compound; space group; theory; lattice parameter a [Å]; b-axis length [Å]; length of lattice vector c [Å]
CaCr2B6; Immm, #71; r²SCAN; 3.029; 6.556; 8.269